First-principles data

| formula | symmetry | theory | shear modulus [GPa] | Young's modulus [GPa] |
|---|---|---|---|---|
| NaW$_3$S$_7$ | P1 | r2SCAN+rVV10 | 16 | 42 |